- Co3NiSi4 [R3]: DFT-PBEsol lattice constant a 6.214 Å, lattice constant c 7.649 Å
- YSc2N3(10-10) surface [P-3m1, No. 164], slab thickness = 8.4 Å: DFT (LDA) theoretical band gap 0.00 eV
- tungsten(IV) telluride [Pmn21, No. 31], 2D sheet, 1L nanosheet: PET-OMat-S (machine-learned potential) (remark: doubtful: it includes the strain energy of another functional's geometry) formation energy -0.09 eV/atom
- TiW [P21/m, No. 11], neutral N interstitial, calculated in a cell of 32 atoms: DFT-r2SCAN largest shift of a host atom 0.294 Å